Within r2SCAN+D4, orthorhombic RbK₃Cu₄O₄ (Imm2) is found to have a formation energy referenced to the Cmcm phases of KCuO and RbCuO of 5.062 meV/atom.